Computed values

HSE06-D3(BJ) on r2SCAN+rVV10 geometries gives atomic bromine (one atom) on free-standing perfect graphene (as landed) (remark: the spin state depends on the k-mesh) a net spin magnetisation of 0.95 μB.
HSE06 predicts that interstitial H near the interface of SiO2 on relaxed Si0.25Ge0.75(001) (Si0.25Ge0.75 side of interface 1, 0.4 Å in, coordinated by 2 Si when charged +1 and by 1 Si when charged -1) (remark: one site in one model) has a net spin magnetic moment in charge state +1 of 0.00 μB, a d_min of the H atom (bond to Si, q = +1) of 1.609 Å and an IAO partial charge on H (charge state +1) of -0.19 e.
HSE06 gives Ge on Si's site near the interface of SiO2 on Si0.75Ge0.25(001) strained to Si (3.3 Å deep in the a-SiO2 layer measured from interface 2, bonded to 4 O) (remark: one site in one model) a net spin magnetic moment in charge state 0 of 0.00 μB, a d_min of the Ge atom (bond to O, q = 0) of 1.719 Å and an IAO partial charge on Ge (charge state 0) of 1.74 e.
HSE06 predicts that a Ge dangling bond (backed by three Ge) near the interface of GeO2 on Ge(110) (0.9 Å into the Ge from interface 1) (remark: one site in one model) has a net spin magnetic moment in charge state -1 of 0.00 μB, a length of the shortest bond formed by the Ge atom, with Ge, in the -1 charge state of 2.480 Å and an IAO partial charge on Ge (charge state -1) of -0.09 e.
HSE06 gives near-interface Zn_Al in an a-Al2O3/a-InGaZn4O7 stack (0.9 Å deep in the a-Al2O3 layer measured from interface 2, bonded to 5 O) (remark: one site in one model) a net spin magnetic moment in charge state +1 of 0.00 μB, a d_min of the Zn atom (bond to O, q = +1) of 1.948 Å and an IAO partial charge on Zn (charge state +1) of 1.53 e.
HSE06 predicts that an As vacancy near the interface of pseudomorphic In0.5Ga0.5As on InP(001) (9.6 Å into the In0.5Ga0.5As from interface 2, at a site bonded to 2 Ga + 2 In) (remark: one site in one model) has a net spin magnetic moment in charge state 0 of 1 μB, a d_min(In–In) across the vacancy, q = 0 of 3.01 Å and a largest local magnetic moment by Hirshfeld analysis, on Ga, charge state 0 of 0.34 μB.
HSE06 gives a substitutional P at a Si dangling-bond site with two C and one N back bonds near the nitrided SiO2/4H-SiC(11-20) interface (depth 0.7 Å in 4H-SiC, interface 1) (remark: one site in one model) a net spin magnetic moment in charge state +2 of 0.00 μB, a d_min of the P atom (bond to N, q = +2) of 1.614 Å and an IAO partial charge on P (charge state +2) of 1.41 e.
HSE06 gives O_i point defect near the interface of a-Al2O3 on a-InGa3Zn2O8 (1.9 Å into the amorphous InGa3Zn2O8 from interface 1, bonded to 2 Ga + 1 Zn at charge +1, bonded to 1 Ga + 1 In + 1 Zn at charge -2) (remark: one site in one model; its depth differs with its charge) a net spin magnetic moment in charge state -1 of 1 μB, a d_min of the O atom (bond to Ga, q = -1) of 1.873 Å, an IAO partial charge on O (charge state -1) of -0.71 e and a largest local magnetic moment by Hirshfeld analysis, on O, charge state -1 of 0.46 μB.